Computed values

crystal & symmetry & system & functional & remark & result \\
\hline
Al2GaSb3 & R3 & - & DFT (r2SCAN) & - & formation energy per atom -0.25 eV per atom \\
SrHOI & P63mc & at 1.5 GPa & B3LYP+SOC & - & theoretical band-gap energy 4.79 eV \\
HfSnS4 & P3m1 & - & r²SCAN+D3(BJ) & without LO-TO splitting & highest optical phonon frequency at Γ 360 1/cm \\
HOF & P212121 & - & HSE06+D3 & - & min. optical phonon freq. at Γ (imag. as negative) 64.32 1/cm \\
Cu2GaBTe2Se2 & C2 & - & DFT (LDA) & - & formation energy per atom -0.13 eV per atom \\
Y5LaN6 & C2/m & - & DFT (PBEsol) & - & atomic volume 15.0 Å3/atom \\
Ga4P2AsSb & I-4 & on the lattice of Al4P2AsSb & DFT (LDA) & - & theoretical minimum direct band gap 0.617 eV \\
La5TiIn2N2 & I4/mmm & - & hybrid DFT (HSE06) & - & elastic stiffness coefficient c44 55.76 GPa; Poisson's ratio from the Hill-averaged bulk and shear moduli 0.239; polycrystalline longitudinal sound velocity 4.553 km s⁻¹; isotropic aggregate V_S 2.666 km s⁻¹; Debye temperature from elastic constants 301.9 K \\